First-principles data

Task: estimate the r²SCAN result for H_i defect in amorphous In-Si-Zn oxide, cation ratio In:Si:Zn = 3:1:2 (site-averaged, O coordination: 2 In + 1 Si + 1 Zn) (remark: a learned potential made the glass; not checked against measurements).
Answer: relative energy with respect to the average oxygen site, charge +1 0.44 eV